First-principles data

Formula	Symmetry	Functional	Remark	⟨dNN⟩ (Fe site, 3-fold coordination) [angstrom]
Cs4Fe2S5	Cm	PBEsol	not the ground state	2.139
Fe2 O1 Te1	P2_1/m	PBE	-	2.157